Task: estimate the G0W0@ωB97X-D3(BJ)//ωB97X-D3(BJ) result for gaseous WF6(SMe2) (name: (dimethyl sulfide)hexafluorotungsten) (remark: not checked against measurements).
Answer: binding energy of occupied level 19 counted down from the HOMO, degenerate levels counted once 21.0 eV, binding energy of occupied level 20 counted down from the HOMO, degenerate levels counted once 24.0 eV, binding energy of occupied level 21 counted down from the HOMO, degenerate levels counted once 26.5 eV, binding energy of occupied level 22 counted down from the HOMO, degenerate levels counted once 36.1 eV and binding energy of occupied level 23 counted down from the HOMO, degenerate levels counted once 37.0 eV

Q: What does DD-PBE0 on HSE06 geometries give for Hf on Ga's site in zinc-blende GaP [F-43m] (charge 0, spin 1/2, about D2 symmetry, nucleus: P with 4 Ga at 2.35 to 2.36 Å, 5.97 Å from the atom with the most spin, mean of 4 alike)?
A: The Voronoi atomic spin population ρ is 0.003 electrons.

Task: estimate the r2SCAN with half a core hole result for an O atom (neighbours Ga at 1.92 Å (which has 5 O), In at 2.13 Å (6 O), In at 2.14 Å (6 O), In at 2.38 Å (6 O)) in In-Ga-O in the amorphous phase (In:Ga at. ratio 1:2) (pristine, quenched model 3, 1 eV broadening, energies calibrated against the measured ZnO peak) (remark: such values missed their lab check; a learned potential made the glass).
Answer: E_onset (O K-edge, σ = 0.25 Mb) 531.72 eV, centroid energy of the O K-edge absorption spectrum between 528 and 548 eV 538.93 eV, E_peak (O K-edge XAS, peak 1 of 3) 534.0 eV, O K-edge absorption peak energy (2nd of 3 peaks) 537.5 eV and O K-edge XAS peak energy E_peak (3rd of 3) 539.6 eV

Task: estimate the HSE06 ΔSCF on r2SCAN+rVV10 geometries result for a surface Ga atom (bonded to 3 O, and to Cl of the adsorbate; level with the adsorbate-free surface's top heavy atom; one of 2 alike) beside intact adsorbed HfCl4 on pristine β-Ga2O3(010) (coverage 0.73 × 10¹⁴ cm⁻²) (remark: its lab check passed, but had no case like this; the surface is metastable, as it has a lower form; its calibration, in a metal, may not carry over; at best metastable, as a reacted form is lower; a bond of the surface opens).
Answer: Ga 2p3/2 binding energy (referenced to the vacuum level of the adsorbate-free surface, calibrated to one measured line) 1123.96 eV

Q: What does LAK on r2SCAN geometries give for anatase TiO2 (I41/amd) with H on 0.781% of the O sites (4.6×10²⁰ cm⁻³) (periodic array of neutral dopants, at the undoped r2SCAN lattice, no spin-orbit coupling) (remark: not checked against measurements)?
A: The Fermi energy EF above the conduction-band minimum (CBM) is 0.196 eV.

Q: What does ωB97M-V//r2SCAN+rVV10 give for the ligand transfer F* + AlCl(CH3)2 → Cl* + AlF(CH3)2, which hands Cl to a top In atom (originally bonded to 6 F; already with 2 Cl in place of as many F) on InF3(01-12) (1.17 nm² cell) (remark: not checked against measurements)?
A: The E_ads of the reactant prior to reaction (more negative = stronger binding) is -2.31 eV.

Q: What does r2SCAN+rVV10 give for EtOH adsorbed on 4H-SiC(000-1), with one H on each top C atom (molecularly adsorbed at 1.02 per nm²)?
A: The surface preparation energy (distortion to the adsorption geometry) is 0.01 eV, the distortion energy of the adsorbate, E_dist,ads is 0.00 eV, the adsorbate-surface interaction energy E_int at the adsorbed geometry is -0.29 eV and the nonlocal correlation contribution to the adsorption energy (dispersion) is -0.18 eV.

Task: estimate the r2SCAN-D4/SMD//B3LYP-D4 result for the aqueous cleavage of the Si-Si bond of SiH3-SiH3 (a cluster model of silicon) by F⁻ (no further explicit waters, etchant at 1 mol/L, associative path) (remark: this method missed its lab check; with so few waters the separated reactants lie too high, so the etchant seems too reactive).
Answer: relative Gibbs energy of the pre-reactive complex (25 °C, separated reactants as zero) 11.4 kJ mol⁻¹, Gibbs free energy of the first transition state (Si-F bond formation) relative to the separated reactants at 25 °C 16.6 kJ mol⁻¹, Gibbs free energy of the intermediate (adduct) relative to the separated reactants at 25 °C -32.5 kJ mol⁻¹ and ΔG(separated reactants → product complex) at 25 °C 8.8 kJ mol⁻¹

Q: What does r2SCAN molecular dynamics give for the recoil ejection of WH from the surface of initially bare W(110), then modified (added H: 21.2 per nm²) (kick along the outward normal to the group WH as a whole with ligands that it shared with its neighbours, which has 10 W-W, 3 W-H and 1 H-W bonds to the surface and whose W lies 1.21 Å below the highest atom, 0.85 nm² cell at 0 K) (remark: this method missed its lab check on differences between elements' cohesive energies; it passes close to another atom)?
A: The threshold recoil energy for ejection of W as WH4 is 10.7 eV.

Q: What does RPBE//r2SCAN+rVV10 give for the reaction O-H* + SiH(NMe2)3 → O-SiH(NMe2)2* + HNMe2 (first ligand exchange) on wurtzite-phase ZnO(10-10) carrying 3.0 terminal OH/nm², 3.0 bridging OH/nm² and 3.0 H2O/nm² (slab model with a 1.34 nm² lateral cell) (remark: r2SCAN+rVV10 missed its lab check on barriers; a higher saddle may lie on the way; a lower path may exist)?
A: The transition-state energy relative to the adsorbed state is 1.43 eV and the transition-state energy relative to the separated reactants is 1.91 eV.

Task: estimate the HSE06-D3(BJ) on r2SCAN+rVV10 geometries result for a bilayer of boron phosphide on MoSSe (Se-Mo-S from the bottom) sliding from AbA Ba to AbA Cb stacking (stacking listed bottom to top, anions in uppercase, layers strained to a common in-plane lattice constant) (remark: not checked against measurements).
Answer: change in the electrostatic potential jump, upper minus lower vacuum 143.9 mV and switchable 2D polarisation (half the magnitude of the change in vertical dipole per unit area) 0.637 pC/m

Q: What does RPBE on r2SCAN geometries give for Zr on the Ta site (ZrTa) in hexagonal TaN [P-62m, hexagonal] (energetically preferred site among the inequivalent ones) (remark: not checked against measurements; may not be converged with the cell's size)?
A: The defect formation energy of dissolved Zr, chemical potentials fixed by bulk Zr and bulk Ta is -1.40 eV.

Q: What does LAK on r2SCAN geometries give for an O atom (bonded to 1 In, 1 Ga and 1 Zn; 3.87 Å from the defect) at interstitial H (charge -1; as H on metal; nearest metals In at 1.8 Å, In at 1.9 Å, In at 3.1 Å, In at 3.3 Å and Ga at 3.4 Å) in amorphous In-Ga-Zn oxide (In:Ga:Zn = 3:1:1) (remark: such values missed their lab check; a learned potential made the glass; usually not the lowest form at this charge)?
A: The C_Q (e²qQ/h) of ¹⁷O is 3.93 MHz.

Q: What does r²SCAN give for a Ga atom (bonded to 4 O; 3.52 Å from the defect) at interstitial H (charge -1; as H on metal; nearest metals Ga at 1.7 Å, In at 1.8 Å, Zn at 3.0 Å, In at 3.0 Å and Zn at 3.1 Å) in amorphous 2:1:2 indium-gallium-zinc oxide (remark: not checked against measurements; a learned potential made the glass; usually not the lowest form at this charge; includes a lasting rearrangement of the glass; without the cell's charged background, about 0.2 eV higher per unit of positive charge; with the core hole its sign may differ)?
A: The initial-state gallium 1s core-electron binding energy minus its mean value in the film without defects is 0.27 eV and the ΔEB(Ga 1s, initial state) with respect to the same site in the defect-free cell is -0.05 eV.

Q: What does RPBE//r2SCAN+rVV10 give for the etch step (*Si)2(*SiF)SiF + CF3(g) → (*Si)(*SiF)SiF(CF3) + *Si• (CF3• breaking the Si-Si back bond) on (2×1)-reconstructed Si(100) surface with each dimer atom capped by a single F (simulation box with 1.18 nm² in-plane area) (remark: r2SCAN+rVV10 missed its lab check on barriers; a lower path may exist; for an etchant aimed at that atom, though a free one may go elsewhere; semilocal DFT tends to lower or remove radicals' barriers)?
A: The intrinsic activation barrier (referenced to the adsorbed reactants) is 0.71 eV, the transition-state energy relative to the separated reactants is 0.96 eV, the activation energy of the reverse reaction is 0.90 eV and the effective activation energy Ea,eff (greatest rise from any state to any later state) is 0.96 eV.

Q: What does optB86b-vdW on r2SCAN geometries give for In on the Nb site (InNb) in tetragonal Al3Nb [I4/mmm, tetragonal] (remark: not checked against measurements)?
A: The defect formation energy of dissolved In, chemical potentials fixed by bulk In and bulk Nb is 4.00 eV.

Q: What does r²SCAN give for V_As near the interface of coherently strained Al0.25Ga0.75As on GaAs(001) (depth in Al0.25Ga0.75As = 7.8 Å relative to interface 2, first-shell neighbours 1×Al, 3×Ga) (remark: one site in one model; the same calculation in HSE06 missed its lab check)?
A: The spacing of the (q/q−1) and (q+1/q) charge transition levels, U_eff = ε(q/q−1) − ε(q+1/q), at q = +2 is -0.23 eV, the spacing of the (q/q−1) and (q+1/q) charge transition levels, U_eff = ε(q/q−1) − ε(q+1/q), at q = +1 is 0.87 eV and the spacing of the (q/q−1) and (q+1/q) charge transition levels, U_eff = ε(q/q−1) − ε(q+1/q), at q = 0 is 0.00 eV.

Task: estimate the RPBE result for zinc cluster containing 3 atoms, supported on titanium(0001) (unreacted on the surface) (remark: the same calculation in r2SCAN+rVV10 missed its lab check; the slab's magnetism may be an artefact).
Answer: flat-lying to heaped or upright conversion energy 0.99 eV

Task: estimate the GGA-PBEsol result for single-layer SnS-type PbSnSe2 with upper Sn/Se and lower Pb/Se atoms (structure relaxed starting from a polar configuration) (remark: not checked against measurements).
Answer: VBM energy with the top-side vacuum level set to zero -4.451 eV

Task: estimate the rev-vdW-DF2 result for AlH2Cp adsorbed on Al-terminated NiAl(100) (remark: an adsorbate's ring lies on the surface, and has nearly left its metal).
Answer: Al–H bond length in the adsorbate 1.75 angstrom

Q: What does ωB97X-D3(BJ) give for the gas-phase protolysis Ru(CH3)Cp(CO)2 + CH3OH → Ru(CH3O)(CH3)(CO)2 + CpH?
A: The activation entropy ΔS‡ at 298 K and 1 bar for the singlet pathway from isolated reactants is -158.3 J/(mol K) and the zero-point vibrational energy contribution to the enthalpy of activation from separated reactants along the singlet path is -8.6 kJ mol⁻¹.

Q: What does RPBE give for hexagonal WC [P-6m2, hexagonal] (structure type WC, [2-1-10] tensile test at a constant 4 GPa confining pressure, otherwise relaxed, stress and strain zeroed after hydrostatic loading)?
A: The true tensile stress at 15% strain is 55.7 GPa, the true tensile stress at 17.5% strain is 59.7 GPa, the true tensile stress at 20% strain is 62.5 GPa, the true tensile stress at 22.5% strain is 63.6 GPa, the true tensile stress at 25% strain is 63.6 GPa and the true tensile stress at 27.5% strain is 62.9 GPa.

Task: estimate the DD-PBE0 on HSE06 geometries result for Hf on the Al site complexed with an O vacancy (HfAl–VO) in corundum (Al2O3) (charge -2, spin 1/2, about C1 symmetry, nucleus: Al with 3 O at 1.78 to 1.88 Å, 2.57 Å from the atom with the most spin) (remark: the isotropic part lacks core polarization).
Answer: a_iso(²⁷Al) 101 MHz and ²⁷Al anisotropic hyperfine constant b (A∥ = a + 2b) 5.64 MHz

Q: What does r²SCAN give for Be on Ga's site next to a vacancy of As in CuAu-I ordered InGaAs2 [P-4m2] (In and Ga in alternate (001) planes (the real alloy is mostly random), charge 0, Cs symmetry, local vibrational mode: the highest of 3, mainly a stretch of As-Be)?
A: The harmonic frequency is 535 cm^-1 and the harmonic wavenumber for a supercell of 64 lattice sites with single-k-point sampling is 541 cm^-1.

Q: What does HSE give for a Si dangling bond (backed by two Si and one Ge) with added OH near the interface of HfO2/SiO2 on Si0.5Ge0.5(001) strained to Si (0.6 Å inside Si0.5Ge0.5 from interface 1, the top Si0.5Ge0.5 (001) surface capped by SiO2) (remark: one site in one model; its depth differs with its charge)?
A: The total spin magnetisation in charge state 0 is 0.00 Bohr magnetons.

Task: estimate the r²SCAN result for an interfacial Al dangling bond backed by three N, with H added, in Si3N4 on the polar faces of Al0.25Ga0.75N (cation-polar (0001) Al0.25Ga0.75N/Si3N4 interface #1, site 0.7 Å into Al0.25Ga0.75N) (remark: one site in one model; a lower structure may be missing; a form with H as a separate proton is probably lower; not checked against measurements).
Answer: H passivation (binding) energy vs. interstitial H at 5.8 Å depth in Al0.25Ga0.75N, EF − E_VBM = 0 in Al0.25Ga0.75N, positive if bound -2.31 eV

Task: estimate the optB86b-vdW on r2SCAN geometries result for Au on the Ni site (AuNi) in trigonal Al3Ni2 [P-3m1, trigonal] (remark: not checked against measurements).
Answer: defect formation energy of dissolved Au, chemical potentials fixed by bulk Au and bulk Ni 0.75 eV

Task: estimate the DFT-LDA result for rock salt Zn0.67Mg0.33O with Ce on 2.08% of the cation sites and compensating vacancies on 2.08% of the cation sites (stress-free, one quasi-random Zn30Mg16CeO48 cell) (remark: the same calculation in r2SCAN+rVV10 missed its lab check).
Answer: total energy difference with respect to the wurtzite phase 25.6 meV per formula unit

Q: What does ωB97X-D3(BJ) give for gaseous YCp2H⁻ (doublet, anion of: bis(cyclopentadienyl)hydridoyttrium)?
A: The Hirshfeld charge on Y is 0.15 e, the net Hirshfeld charge per cyclopentadienyl (Cp) ligand is -0.43 e, the net Hirshfeld charge on the single-atom hydrogen ligand of the central yttrium is -0.28 e, the Hirshfeld spin population on the Y atom is 0.72, the Hirshfeld spin population on each cyclopentadienyl ligand is 0.14 and the spin population (Hirshfeld) of the terminal hydrogen attached to the central yttrium is 0.01.

Task: estimate the r²SCAN result for Mo on the W site complexed with P on the Se site (MoW–PSe) in 2H-WSe2 (2H polytype, at the measured lattice, charge -1, atom: P with 2 W at 2.43 Å and 1 Mo at 2.44 Å, part of the defect).
Answer: QTAIM atomic charge of P in the ground state -0.56 e

Task: estimate the r²SCAN result for vacancy-mediated migration of Zn in orthorhombic TiSi2 [Cmcm, orthorhombic] (on the Si site, paired with a V_Si, axes a < c < b).
Answer: net atomic charge of Zn from Bader analysis, lowest-energy state -0.15 e, magnetic moment of Zn in the lowest-energy state 0 Bohr magnetons, defect relaxation volume in the ground state -2.1 Å^3, nearest zinc-silicon separation in the lowest-energy state 2.50 angstrom and nearest zinc-titanium separation in the lowest-energy state 2.71 angstrom

Q: What does r²SCAN give for an O atom (neighbours In at 2.07 Å (which has 6 O), In at 2.17 Å (6 O), In at 2.18 Å (5 O), In at 2.30 Å (5 O); 3.93 Å from the defect) at an O vacancy holding one H (charge -1; as H on metal; the missing O was bonded to 4 In; nearest metals In at 2.0 Å, In at 2.2 Å, In at 2.3 Å, In at 2.6 Å and Zn at 3.5 Å) in In-Zn-O in the amorphous phase (In:Zn at. ratio 2:1) (remark: not checked against measurements; a learned potential made the glass; it may ionize in a larger cell; metals trap two of the electrons, and in HSE06 such forms are almost never as stable as charge +1; without the cell's charged background, about 0.2 eV higher per unit of positive charge; with the core hole its sign may differ)?
A: The initial-state oxygen 1s core-electron binding energy minus its mean value in the film without defects is -0.12 eV and the ΔEB(O 1s, initial state) with respect to the same site in the defect-free cell is -0.54 eV.